First-principles data

When dissociative ionization of gas-phase SnHI2 by electron impact to give SnHI⁺ + I + 2e⁻ is calculated with B2GP-PLYP-D3(BJ)//ωB97X-D3(BJ) (remark: not checked against measurements), the minimum energy thermochemically required for the reaction at 0 K is 10.04 eV. We ran HISS on an O vacancy with added 2 H near the interface of amorphous HfO2 on amorphous InGaZn4O7 (0.9 Å into the amorphous InGaZn4O7 from interface 2) (remark: one site in one model; a metastable level in HSE06; the glass itself may hold the carrier; a nearby site is lower; a lower state of another sort isn't counted; the same calculation in HSE06 missed its lab check) and found that its thermodynamic transition level ε(+1/0) relative to the valence band maximum of amorphous InGaZn4O7 is 2.89 eV. We ran HSE06-D3//r²SCAN+rVV10 on RuO4 on an amorphous SiO2 film surface with [OH] = 4.1 nm⁻² (coverage 0.69 × 10¹⁴ cm⁻², molecular state) (remark: the same calculation in r2SCAN+rVV10 missed its lab check; one small patch, and a learned potential made the glass; the surface is metastable, as it has a lower form) and found that its binding energy to the surface (negative if bound) is -0.70 eV. When [Ru(H2O)6]³⁺ + C2H2N3⁻ ⇌ [Ru(C2H3N3)(OH)(H2O)4]²⁺ + H2O in water (ligand, in any protonation state: 1,2,3-triazole) is calculated with ωB97M-V/C-PCM//B3LYP-D4 with no outer waters (remark: the same calculation in ωB97M-V/SMD missed its lab check), the log10 K_assoc at T = 25 °C is 37.9. We ran harmonic transition-state theory on r²SCAN+rVV10//rev-vdW-DF2 on the CH2CCH* + O* → CHCCH* + OH* step on the (110) surface of Mo (remark: the same calculation in rev-vdW-DF2 missed its lab check on barriers) and found that its base-10 logarithm of the per-site forward rate constant in s⁻¹ at 200 °C and unit coverages is -1.9, its base-10 logarithm of the per-site forward rate constant in s⁻¹ at 300 °C and unit coverages is 0.7, its base-10 logarithm of the per-site forward rate constant in s⁻¹ at 400 °C and unit coverages is 2.5 and its log10 of the reverse rate constant in s⁻¹ at 300 °C, per site at unit coverages is 7.1. When an isolated pair of neutral Mg and Cd atoms (lowest electronic state found, classical scattering by the repulsive part of the potential, Cd striking Mg at rest, by laboratory energy) is calculated with scalar-relativistic r²SCAN (remark: not checked against measurements), the nuclear stopping cross-section ε_n at an incident energy of 563 eV is 607 eV Å², the nuclear stopping cross-section ε_n at an incident energy of 1688 eV is 1090 eV Å², the nuclear stopping cross-section ε_n at an incident energy of 5625 eV is 1780 eV Å² and the nuclear stopping cross-section ε_n at an incident energy of 16875 eV is 2550 eV Å². When the reaction Ru(dmbd)(CO)3 → Ru(dmbd)(CO)2* + CO* (Ru(dmbd)(CO)3 = tricarbonyl(2,3-dimethylbutadiene)ruthenium) on clean C54-TiSi2(001) surface (cell footprint 1.57 nm²) is calculated with RPBE//r²SCAN+rVV10 (remark: r2SCAN+rVV10 missed its lab check on barriers; other bonds change too; the slab has a lower form), the energy barrier with respect to the adsorbed state is 0.75 eV and the TS energy relative to separated reactants is 0.17 eV. When CH3C on Si-terminated Mo3Si(110) is calculated with optB88-vdW//rev-vdW-DF2 (remark: the same calculation in rev-vdW-DF2 missed its lab check), the E_form using CH4 gas and H2 gas as references is 1.81 eV. When wurtzite GaN containing 20.8 at.% boron relative to total cations (zero external stress, random alloy modelled by one Ga38B10N48 SQS, no domain walls) is calculated with r2SCAN meta-GGA (remark: the same calculation in r2SCAN+rVV10 missed its lab check), the piezoelectric coefficient d31 is -0.9 pm/V and the piezoelectric coefficient d15 is -1.9 pm/V. When splitting of chemisorbed WI2 into adsorbed WI and an iodine adatom on Si-terminated WSi2(112) with the tetragonal structure is calculated with harmonic transition-state theory on rev-vdW-DF2 (remark: this method missed its lab check on barriers), the log10 of the forward rate constant in s⁻¹ at 200 °C is 9.7, the log10 of the forward rate constant in s⁻¹ at 300 °C is 10.2, the log10 of the forward rate constant in s⁻¹ at 400 °C is 10.5 and the log10 of the reverse rate constant in s⁻¹ at 300 °C, per site at unit coverages is 9.6. We ran r²SCAN-D4/SMD//B3LYP-D4 on the aqueous cleavage of the Si-O bond of Si(OH)F2-OH by OH⁻ (3 extra explicit H2O, [etchant] = 1 M, associative pathway) (remark: this method missed its lab check) and found that its G(reactant complex) − G(separated reactants) at 25 °C is -40.1 kJ/mol, its activation free energy ΔG‡ from the isolated reactants to TS1 at 25 °C (H transfer with formation of the Si-O bond) is 10.3 kJ/mol, its Gibbs free energy of the intermediate (adduct) relative to the separated reactants at 25 °C is -52.2 kJ/mol, its ΔG(separated reactants → TS2) for Si–O bond cleavage with 2 transfers of H at 25 °C is 10.0 kJ/mol and its Gibbs free energy change from the separated reactants to the product complex at 25 °C is -52.3 kJ/mol. We ran transition-state theory on rev-vdW-DF2//r²SCAN+rVV10 on the reaction N-H* + SiH3Cl → N-SiH3* + HCl on a-Si3N4 slab terminated by NH2 (4.3 nm⁻²) and NH (4.3 nm⁻²) (supercell area 1.16 nm², p_gas = 10 Pa) (remark: not checked against measurements; its edge-sharing tetrahedra may be unusually reactive; one patch of a glass that a learned potential made; the adsorbed by-product has given its proton to another atom; the slab has a lower form) and found that its activation energy from the local Arrhenius slope for gaseous product desorption at 250 °C is 0.92 eV and its decadic logarithm of the rate constant for release of the gaseous product from the surface in s⁻¹ at 250 °C is 7.5. We ran optB88-vdW//r²SCAN+rVV10 on the reaction MoOCl4 → MoOCl3* + Cl* at a full inhibitor layer of butanal (bound by butanal → C4H7O* + ½ H2; 5.6 per nm²), less one molecule per cell, on clean TiN(100) (cell footprint 1.78 nm²) (remark: not checked against measurements; other bonds change too) and found that its reaction energy to the adsorbed products, relative to the separated reactants is -2.80 eV. When the Cu_Co–v_Co complex in fluorite-type CoSi2 (at the global minimum of its migration energy profile) is calculated with r2SCAN meta-GGA (remark: a rival form or path lies close; not checked against measurements), the trace of the relaxation volume tensor is -0.9 Å³. We ran DD-PBE0 on r²SCAN geometries on an interstitial Na solute atom in organically modified silicate glass (SiCOH) with two methyl groups to every three Si (charge 0 e, most stable site in each amorphous cell, cell-averaged) (remark: not checked against measurements; the glass is a bond-switching model; charge or spin leaves the guest in some cells) and found that its solution energy relative to an isolated Na atom is 0.32 eV. We ran r²SCAN+rVV10 on a free-standing (111) film of 5 cation layers cut from cubic (fluorite, Fm-3m) CeO2 (bare) (remark: not checked against measurements) and found that its CN_eff (cation layer 1 from the surface, two-face average) is 7.0, its CN_eff (cation layer 2 from the surface, two-face average) is 8.0 and its CN_eff (cation layer 3 from the surface, two-face average) is 8.0. When WF6 adsorbed on amorphous Al2O3 with 7.2 OH per 100 Å² of surface (cell footprint 1.11 nm²) is calculated with rev-vdW-DF2//r²SCAN+rVV10 (remark: not checked against measurements; includes a surface proton's move; one patch of a glass that a learned potential made; the slab has a lower form), the adsorption energy of the intact molecule, negative when bound is -1.42 eV. We ran r²SCAN+rVV10 on tetrakis(dimethylamido)titanium adsorbed on a full inhibitor layer of bis(dimethylamino)dimethylsilane (bound by SiMe2(NMe2)2 + H* → SiC4H12N* + C2H7N; 2.0 per nm²), less one molecule per cell, on amorphous TiO2 with 4.1 OH per nm² (1.46 nm² cell) (remark: not checked against measurements; one patch of a glass that a learned potential made) and found that its adsorption energy of the intact molecule, negative when bound is -1.61 eV. When vacancy-compensated antipolar Pbca-HfO2 (3.12 cation% La, 3.12 cation% Al, 1.56% of O sites vacant) (σ = 0, single SQS configuration, Hf30LaAlO63) is calculated with DFT-LDA (remark: not checked against measurements), the shortest lattice parameter of the pseudocubic cell is 4.948 angstrom, the second-longest pseudocubic lattice parameter is 5.010 angstrom and the long-axis lattice parameter of the pseudocubic cell is 5.171 angstrom. We ran PBE0-D3(BJ)//ωB97X-D3(BJ) on the product complex of the gas-phase protolysis Ni(CH2CHCH2)Cp + HI → Ni(CH2CHCH2)I + CpH (in the singlet electronic state) (remark: not checked against measurements) and found that its enthalpy at 298 K with respect to the infinitely separated reactants is -65.9 kJ/mol. When an O atom (bonded to 1 In and 2 Ga; 3.04 Å from the defect) at an O vacancy holding one H (charge +1; as H on metal; the missing O was bonded to 3 Ga and 1 Zn; nearest metals Ga at 1.8 Å, Ga at 2.2 Å, Ga at 2.3 Å, Zn at 2.3 Å and Ga at 2.9 Å) in amorphous In-Ga-Zn oxide (In:Ga:Zn = 1:3:2) is calculated with HSE06 on r²SCAN geometries (remark: such values missed their lab check; a learned potential made the glass), the ¹⁷O quadrupolar coupling constant C_Q is 4.33 MHz. When the reaction BuPO3H2 → O2P(OH)Bu* + H* (by O-H scission; BuPO3H2 = butylphosphonic acid) on Ru(0001) surface covered by disordered RuO2 with 3.8 OH/nm² (Ru native-oxide model) (cell footprint 1.57 nm²) is calculated with optB88-vdW//r²SCAN+rVV10 (remark: r2SCAN+rVV10 missed its lab check on barriers; a lower path may exist; a lower, reacted state exists; a structure isn't fully relaxed; its electronic state is in doubt; one patch of a glass that a learned potential made), the energy barrier with respect to the adsorbed state is 0.35 eV. When the surface reaction cyclo[C(CH(CH2)(CH3))CHCC(CH3)(O)CHCH](a) → cyclo[C(CH(CH2)2)CHCC(CH3)(O)CHCH](a) + H(a) on the Ru(10-15) facet is calculated with rev-vdW-DF2 (remark: this method missed its lab check), the transition-state energy relative to the adsorbed reactant is 0.79 eV. When Si_Al in ScAl3 (#221) is calculated with DFT (PBEsol) (remark: not checked against measurements), the formation energy relative to the most stable Si site in the extreme Al-rich limit, where a native defect has zero formation energy is 0.00 eV, the formation energy relative to the most stable Si site in the extreme Sc-rich limit, where a native defect has zero formation energy is 0.00 eV and the E_f − E_f,min for Si sites at mid-range chemical potentials is 0.00 eV. We ran ωB97X-D3(BJ) on gaseous RuOCl4⁻ (doublet, anion of: tetrachlorooxoruthenium) and found that its E_ZPE is 0.233 eV, its lowest harmonic frequency is 78 cm^-1 and its harmonic wavenumber of the highest-frequency mode is 1076 cm^-1. We ran ωB97M-V//PBE0-D3(BJ) on the gas-phase reaction VCl4 + NH3 → VCl3(NH2) + HCl (remark: not checked against measurements; the barrier from the reactants' complex may be much higher) and found that its ΔH‡ (298 K), one step, relative to separated reactants is 69.4 kJ/mol, its ΔG^‡ at 298 K, 1 bar for one step, referenced to isolated reactants is 110 kJ/mol, its ΔG^‡ at 500 K, 1 bar for one step, referenced to isolated reactants is 139 kJ/mol and its ΔG^‡ at 700 K, 1 bar for one step, referenced to isolated reactants is 167 kJ/mol. We ran harmonic transition-state theory on RPBE//rev-vdW-DF2 on the reaction Ni(cyclo[CCHCHCHCH])* → Ni* + cyclo[CCHCHCHCH]* on Al/Ni-terminated NiAl(110) (remark: no saddle was found on the path) and found that its log10 of the forward rate constant in s⁻¹ at 200 °C is 2.5, its log10 of the forward rate constant in s⁻¹ at 300 °C is 4.5, its log10 of the forward rate constant in s⁻¹ at 400 °C is 6.0 and its log10 of the reverse rate constant in s⁻¹ at 300 °C, per site at unit coverages is 11.6. We ran r2SCAN meta-GGA on an O atom (bonded to 1 In, 1 Ga and 1 Zn; 3.17 Å from the defect) at interstitial H (charge +1; as a hydroxyl; nearest metals Zn at 2.4 Å, Zn at 2.5 Å, In at 2.6 Å, In at 2.8 Å and Ga at 3.3 Å) in InGaZnO4 quenched into the amorphous state at 3 K ps⁻¹ (remark: not checked against measurements; a learned potential made the glass; without the cell's charged background, about 0.2 eV higher per unit of positive charge; with the core hole its sign may differ) and found that its O 1s XPS binding energy shift (initial-state approximation) referenced to the mean of all O sites in the defect-free film is 0.35 eV and its initial-state ΔBE(O 1s) vs. the same atom without the defect is 0.02 eV. We ran r²SCAN+rVV10 on wurtzite GaN containing 66.7 at.% scandium relative to total cations (zero external stress, random alloy modelled by one Sc32Ga16N48 SQS, no domain walls) (remark: not checked against measurements) and found that its C11 is 259 GPa, its C12 is 179 GPa, its C13 is 121 GPa, its C33 is 154 GPa and its C44 is 119 GPa. When an extra Mo atom in porous organosilicate glass (SiCOH) with two methyl groups to three Si (charge +2 e, most stable site in each amorphous cell, cell-averaged) is calculated with r2SCAN meta-GGA (remark: the glass is a bond-switching model), the atoms-in-molecules (AIM) charge on Mo is 1.46 e and the net spin moment is 4 Bohr magnetons. We ran r²SCAN+rVV10 on a shorted capacitor of tetragonal (P4mm) PbZr0.5Ti0.5O3 (001) between Al(001) electrodes (17 cation planes thick, ending in (Zr,Ti)O2, ordered alloy, fcc Al strained to fit the film, abrupt single-domain model, at the interface that the polarization points away from) (remark: not checked against measurements) and found that its distance along the interface normal from the film's last cations to the 1st electrode layer is 2.32 angstrom, its intralayer buckling of the electrode's 1st layer is 0.00 angstrom, its areal Bader charge density of the nearer half of the electrode is 6.44 e/nm², its average net Bader charge of the outermost O in the film is -1.47 e and its maximum vertical offset Δz of the film's O from its outermost cations (positive toward the electrode) is 0.47 angstrom. We ran r²SCAN-D4//ωB97X-D3(BJ) on dissociative electron attachment to gas-phase RhH2Cl yielding Cl⁻ and RhH2 (remark: not checked against measurements; a species has a lower, rearranged form) and found that its minimum energy thermochemically required for the reaction at 0 K is -0.29 eV.